Simulation summary

Task: estimate the r2SCAN+rVV10 with HSE06 band edges result for Mg on Al's site in In2AlSb3 in I-4m2 (in the growth that favours it most).
Answer: defect formation energy ΔH_D,q (q = 0, E_F = E_V) 0.59 eV and defect formation energy ΔH_D,q (q = -1, E_F = E_V) 0.62 eV

Task: estimate the r2SCAN+rVV10 with HSE06 band edges result for S on As's site in BaGa2As2 in P21/c (site 4e at 0.29 0.11 0.97, in the growth that favours it most) (remark: further charges may be stable).
Answer: defect formation energy ΔH_D,q (q = +1, E_F = E_V) 0.45 eV, defect formation energy ΔH_D,q (q = 0, E_F = E_V) 1.76 eV, defect formation energy ΔH_D,q (q = -1, E_F = E_V) 2.95 eV and defect formation energy ΔH_D,q (q = -3, E_F = E_V) 6.53 eV

Task: estimate the r2SCAN result for a self-trapped hole in Cs(NH3)NH2 in Pnma.
Answer: polaron stabilization energy 0.73 eV, E_t − E_v 1.66 eV, strain energy of the distorted lattice 0.93 eV and activation energy for hopping 0.06 eV

Q: What does HSE06 give for the (110) surface plane of AgAlHg2Te4 in I-42m, no. 121 (outermost layer half a plane of Hg, subsurface Te, from the bulk band edges)?
A: The conduction band minimum below the vacuum level is 4.5 eV.

Task: estimate the r2SCAN+rVV10 with HSE06 band edges result for the N_Te defect in CdCu2Se3SnTe in Cm, no. 8.
Answer: (0/−) defect level above the top of the valence band 0.04 eV and (0/−) defect level below the bottom of the conduction band 0.56 eV

Task: estimate the DD-RSH-CAM result for Li on Ca's site in Ca2Ge3O8 in C2/m.
Answer: (+/0) defect level above the top of the valence band 2.02 eV, (+/0) defect level below the bottom of the conduction band 4.85 eV, (0/−) defect level above the top of the valence band 2.26 eV and (0/−) defect level below the bottom of the conduction band 4.60 eV

Task: estimate the r2SCAN with HSE06 band edges result for the O_i defect in M'-yttrium tantalate in P2/c, no. 13.
Answer: zero-phonon line (ZPL) for electron capture at q = 0 2.87 eV and E_rel (e⁻ capture at q = 0) 2.87 eV

Q: What does r2SCAN+U give for the (111) surface plane of BaCaCrF7 in P2/c, no. 13 (outermost layer F (out of 3 F), subsurface 4 F, 2 F (out of 3 F) and CrF)?
A: The sphere-integrated magnetisation of the outermost chromium atoms is 2.29 μB.

Task: estimate the r2SCAN result for a neutral O vacancy in Y5Ru2O12 in C2/m (site 4i at -0.0 0 0.31, O-rich).
Answer: unrelaxed formation energy E_f 4.06 eV and change in total magnetization 0.0 μB

Task: estimate the PBE0 result for Zr_Y–v_Y in C-type yttrium oxide (remark: the host may rearrange around Zr_Y–v_Y(+2); the host may rearrange around Zr_Y–v_Y(+1)).
Answer: (2+/+) defect level above the top of the valence band 1.06 eV

Task: estimate the r2SCAN result for B on Si's site next to C on N's site in Si2N2O in Cmc21 (remark: B_Si–C_N can rearrange into a lower defect).
Answer: metastable (+/0) defect level above the top of the valence band 0.15 eV

Q: What does r2SCAN give for vacancy-assisted diffusion of substitutional lanthanum on tin sites in rutile tin dioxide (5- charge state) (remark: The guest and the vacancy have formal charges of one sign, so they may repel, and be kept together only by the definition; this method missed its lab check)?
A: The ΔE_m ([0 0 1] direction) is 3.54 eV.